When FeHfCl6 [No. 15] is calculated with r2SCAN+U+rVV10 (remark: has imaginary modes; without LO-TO splitting), the highest phonon wavenumber at q = 0 (without LO–TO splitting) is 332 cm-1. We ran r2SCAN+rVV10 on Ga3AsSe3 [No. 8] (at 300 K) and found that its median phonon MFP for thermal transport is 52 nm, its median phonon group velocity (heat-carrying modes) is 1.9 km/s and its median heat-carrier lifetime is 29 ps.